Calculated properties

HSE06 on r2SCAN+rVV10 geometries predicts that zinc blende Al0.75Sc0.25N with Gd on 2.08% of the cation sites (stress-free, one quasi-random Al35Sc12GdN48 cell) (remark: not checked against measurements; 4f levels left out) has a valence band top measured from that of the wurtzite phase, using anion alignment of 0.09 eV and a conduction-band offset relative to the wurtzite phase, aligned at the anions of -0.72 eV. HSE06 on r2SCAN+rVV10 geometries predicts that layered hexagonal GaN (layers constrained to be planar) doped with 12.5% Zn on the cation sublattice and charge-compensated by 4.17% vacancies on the N sublattice (cell and ions relaxed to zero stress, single Ga₄₂Zn₆N₄₆ SQS cell) (remark: not checked against measurements) has a valence band top measured from that of the wurtzite phase, using anion alignment of 0.27 eV and a conduction-band offset relative to the wurtzite phase, aligned at the anions of -0.12 eV. HSE06 on r2SCAN+rVV10 geometries predicts that rock salt GaN with Zn on 12.5% of the cation sites and Si on 12.5% of the cation sites (stress-free, one quasi-random Ga36Zn6Si6N48 cell) (remark: not checked against measurements) has a valence band top measured from that of the wurtzite phase, using anion alignment of 0.03 eV and a conduction-band offset relative to the wurtzite phase, aligned at the anions of -0.87 eV. HSE06 on r2SCAN+rVV10 geometries gives zinc blende GaN with B on 25% of the cation sites (stress-free, one quasi-random Ga36B12N48 cell) (remark: not checked against measurements) a valence band top measured from that of the wurtzite phase, using anion alignment of -0.08 eV and a conduction-band offset relative to the wurtzite phase, aligned at the anions of -0.17 eV. HSE06 on r2SCAN+rVV10 geometries gives zinc blende Al₀.₈₃Sc₀.₁₇N doped with 2.08% In on the cation sites (cell and ions relaxed to zero stress, single Al₃₉Sc₈InN₄₈ SQS cell) (remark: not checked against measurements) a valence band top measured from that of the wurtzite phase, using anion alignment of -0.13 eV and a conduction-band offset relative to the wurtzite phase, aligned at the anions of -0.94 eV. HSE06 on r2SCAN+rVV10 geometries gives zinc blende AlN doped with 16.7% Y on the cation sites (cell and ions relaxed to zero stress, single Al₄₀Y₈N₄₈ SQS cell) (remark: not checked against measurements) a valence band top measured from that of the wurtzite phase, using anion alignment of -0.05 eV and a conduction-band offset relative to the wurtzite phase, aligned at the anions of -0.67 eV. HSE06 on r2SCAN+rVV10 geometries predicts that NaCl-type GaN with 4.17% Mg and 4.17% Zr substitution on the cation sublattice (cell and ions relaxed to zero stress, single Ga₄₄Mg₂Zr₂N₄₈ SQS cell) (remark: not checked against measurements) has a valence band top measured from that of the wurtzite phase, using anion alignment of 0.21 eV and a conduction-band offset relative to the wurtzite phase, aligned at the anions of -1.03 eV. HSE06 on r2SCAN+rVV10 geometries gives h-BN-like Al₀.₈₃Sc₀.₁₇N with 8.33% In substitution on the cation sublattice, layers constrained to be planar (cell and ions relaxed to zero stress, single Al₃₆Sc₈In₄N₄₈ SQS cell) (remark: not checked against measurements) a valence band top measured from that of the wurtzite phase, using anion alignment of 1.16 eV and a conduction-band offset relative to the wurtzite phase, aligned at the anions of 0.18 eV. HSE06 on r2SCAN+rVV10 geometries gives halite-type Al₀.₆₇Sc₀.₃₃N with boron replacing 16.7% of the host cations (cell and ions relaxed to zero stress, single Al₂₄Sc₁₆B₈N₄₈ SQS cell) (remark: not checked against measurements) a valence band top measured from that of the wurtzite phase, using anion alignment of 0.50 eV and a conduction-band offset relative to the wurtzite phase, aligned at the anions of -0.16 eV. HSE06 on r2SCAN+rVV10 geometries predicts that layered hexagonal Al₀.₇₅Sc₀.₂₅N (layers constrained to be planar) doped with 18.8% Be on the cation sublattice and charge-compensated by 6.25% vacancies on the N sublattice (cell and ions relaxed to zero stress, single Al₂₇Sc₁₂Be₉N₄₅ SQS cell) (remark: not checked against measurements) has a valence band top measured from that of the wurtzite phase, using anion alignment of 0.72 eV and a conduction-band offset relative to the wurtzite phase, aligned at the anions of 0.28 eV. HSE06 on r2SCAN+rVV10 geometries gives halite-type Al₀.₆₇Sc₀.₃₃N with gadolinium replacing 2.08% of the host cations (cell and ions relaxed to zero stress, single Al₃₁Sc₁₆GdN₄₈ SQS cell) (remark: not checked against measurements; 4f levels left out) a valence band top measured from that of the wurtzite phase, using anion alignment of 1.25 eV and a conduction-band offset relative to the wurtzite phase, aligned at the anions of -1.03 eV. HSE06 on r2SCAN+rVV10 geometries gives sphalerite-structure GaN:(Zn,Ti) with 16.7 at.% Zn and 16.7 at.% Ti relative to all cations (cell and ions relaxed to zero stress, single Ga₃₂Zn₈Ti₈N₄₈ SQS cell) (remark: not checked against measurements) a valence band top measured from that of the wurtzite phase, using anion alignment of -0.32 eV and a conduction-band offset relative to the wurtzite phase, aligned at the anions of 0.10 eV. HSE06 on r2SCAN+rVV10 geometries predicts that layered hexagonal (held flat) GaN with Zn on 4.17% of the cation sites and Hf on 4.17% of the cation sites (stress-free, one quasi-random Ga44Zn2Hf2N48 cell) (remark: not checked against measurements) has a valence band top measured from that of the wurtzite phase, using anion alignment of 0.44 eV and a conduction-band offset relative to the wurtzite phase, aligned at the anions of -0.03 eV. HSE06 on r2SCAN+rVV10 geometries gives layered hexagonal (held flat) Al0.83Sc0.17N with Gd on 4.17% of the cation sites (stress-free, one quasi-random Al38Sc8Gd2N48 cell) (remark: not checked against measurements; 4f levels left out) a valence band top measured from that of the wurtzite phase, using anion alignment of 1.30 eV and a conduction-band offset relative to the wurtzite phase, aligned at the anions of -0.27 eV. HSE06 on r2SCAN+rVV10 geometries gives sphalerite-structure GaN:(Mg,Si) with 25 at.% Mg and 25 at.% Si relative to all cations (cell and ions relaxed to zero stress, single Ga₂₄Mg₁₂Si₁₂N₄₈ SQS cell) (remark: not checked against measurements) a valence band top measured from that of the wurtzite phase, using anion alignment of 0.02 eV and a conduction-band offset relative to the wurtzite phase, aligned at the anions of -0.10 eV. HSE06 on r2SCAN+rVV10 geometries predicts that halite-type ZnO with beryllium replacing 25% of the host cations (cell and ions relaxed to zero stress, single Zn₃₆Be₁₂O₄₈ SQS cell) (remark: not checked against measurements) has a valence band top measured from that of the wurtzite phase, using anion alignment of 0.20 eV and a conduction-band offset relative to the wurtzite phase, aligned at the anions of 0.02 eV.